Simulation summary

Within LDA+SOC, ordered Ba$_{0.5}$Ca$_{0.5}$AgAs (P-3m1) is found to have a formation energy of -0.8 eV per atom.
Within DFT-r2SCAN, Nb2W2C3 (Imm2) is found to have a formation energy of -0.3 eV per atom.
Within DFT-r2SCAN, ordered PbS$_{0.2}$Se$_{0.6}$Te$_{0.2}$ (I4mm) is found to have a formation energy of -0.6 eV per atom.
Sr$_{2}$AgCu (R3m) was studied in DFT-r2SCAN, where its formation energy equals -0.1 eV per atom.
Within DFT-r2SCAN, Au2AgZn (Cmmm) is found to have a formation energy of -0.1 eV per atom.
sodium tetrachlorozincate (Cmmm) was studied in DFT (LDA), where its formation energy equals -1.9 eV per atom.
scheelite-type strontium tungsten oxide was studied in SCAN+rVV10, where its formation energy equals -2.9 eV per atom. As measured, it has a formation enthalpy of -393 kcal/mol, or -2.84 eV/atom (298 K).
Within DFT-HSE06, Y3ZrN4 (Cmmm) (remark: doubtful: it includes the strain energy of another functional's geometry) is found to have a formation energy of -1.9 eV per atom.
TiTaPd$_{2}$Si$_{2}$ (Amm2) was studied in DFT-PBEsol, where its formation energy equals -0.4 eV per atom.
Within PET-MAD-S 1.6 (machine-learned potential), Sb4SSe5 (C2/m) is found to have a formation energy of -0.2 eV per atom.
AgAu$_{2}$Cu$_{5}$ (Cmmm) was studied in MS1, where its formation energy equals 0.0 eV per atom.
W2NbAl (P42/mmc) was studied in SCAN (remark: doubtful: it includes the strain energy of another functional's geometry), where its formation energy equals -0.1 eV per atom.
Within TPSS, CaMg5Ge2O2 (Imm2) (remark: doubtful: it includes the strain energy of another functional's geometry) is found to have a formation energy of -1.2 eV per atom.
Within DFT-PBEsol, Ti6CSb2 (P-62m) is found to have a formation energy of -0.5 eV per atom.
ZnNbPt$_{2}$ (P4/mmm) was studied in DFT-HSE06, where its formation energy equals -0.8 eV per atom.
Mo$_{3}$Sn (P4/mmm) was studied in N12, where its formation energy equals 0.2 eV per atom.